{"compound": "SnNbTe6", "space_group": "C2/m", "method": "r2SCAN+rVV10", "energy barrier for interlayer sliding [meV/Å^2]": 5.55, "barrier height for layer gliding (at the higher-barrier gap where there are two) [meV/Å^2]": 5.55}
{"compound": "CuMn2F9", "space_group": "P-3m1", "method": "r2SCAN meta-GGA", "volume [Å^3/atom]": 13.6}
{"compound": "Cs3CdTe3", "space_group": "P-1", "method": "G₀W₀@r2SCAN (with r2SCAN's spin-orbit coupling added)", "calculated lowest direct G₀W₀ quasiparticle gap including SOC [eV]": 2.56, "calculated G0W0+SOC direct–fundamental gap difference [eV]": 0.05}
{"compound": "Cd4TeSe3", "space_group": "I-42m", "method": "HSE06 hybrid DFT", "calculated energy gap [eV]": 1.43}